Computed values

According to r2SCAN meta-GGA, a neutral H interstitial in CaRh6As4 (P-6m2) (33-atom cell, from the pure elements) has a formation energy E_f of 0.62 eV.
At the DFT (PBEsol) level, a neutral As monovacancy (V(As)) (site 1 of 6) in In5Al2PAs6 (#44) (28-atom supercell, elemental reference states) shows a formation energy E_f of 3.38 eV.
According to vdW-DF2, a neutral Sn monovacancy (V(Sn)) (site 1 of 3) in ordered Sn0.3Ge0.1Si0.6 (#8) (30-atom supercell, elemental reference states) (remark: doubtful: it includes the strain energy of another functional's geometry) has a formation energy E_f of 1.62 eV.
According to HSE06 hybrid DFT, a neutral Ga monovacancy (V(Ga)) (site 2 of 3) in Ga2AlP3 (#115) (48-atom supercell, elemental reference states) (remark: doubtful: it includes the strain energy of another functional's geometry) has a formation energy E_f of 5.40 eV.
At the PET-OMat-S (machine-learned potential) level, a neutral Ga vacancy (site 2 of 6) in InGa6AsSb6 (Cm) (42-atom cell, from the pure elements) shows a formation energy E_f of 2.29 eV.
According to rev-vdW-DF2, a neutral Sn monovacancy (V(Sn)) (site 2 of 3) in ordered Sn0.3Si0.7 (#44) (30-atom cell, Sn-rich growth conditions) (remark: doubtful: it includes the strain energy of another functional's geometry) has a formation energy E_f of 0.34 eV.
According to r2SCAN+D3(BJ), a neutral Li interstitial in SrCuTeO6 (P312) (27-atom cell, from the pure elements) has a formation energy E_f of -4.19 eV.
At the PET-OMat-S (machine-learned potential) level, a neutral Zn-on-Sc antisite in B2 ScZn (Pm-3m) (32-atom cell, Sc-rich) shows a formation energy E_f of 1.43 eV.
At the SG4 level, a neutral Cu monovacancy (V(Cu)) in NbRhCu4 (#216) (24-atom supercell, elemental reference states) (remark: doubtful: it includes the strain energy of another functional's geometry) shows a formation energy E_f of 1.12 eV.
According to MACE-MPA-0 (machine-learned potential), a neutral W vacancy (next to 6 Se) in W3Se2Te4 (P-6m2) (36-atom cell, from the pure elements) (remark: doubtful: it includes the strain energy of another functional's geometry) has a formation energy E_f of 2.44 eV.
According to HSE06 hybrid DFT, neutral O in an interstitial position (O(i)) in ScCoBN (#129) (32-atom supercell, elemental reference states) (remark: doubtful: it includes the strain energy of another functional's geometry) has a formation energy E_f of 1.25 eV.
According to r2SCAN+SOC, a neutral Te monovacancy (V(Te)) (site 3 of 4) in a sheet of ReTe2 (36-atom cell, Te-rich growth conditions) (remark: doubtful: it includes the strain energy of another functional's geometry) has a formation energy E_f of 2.31 eV.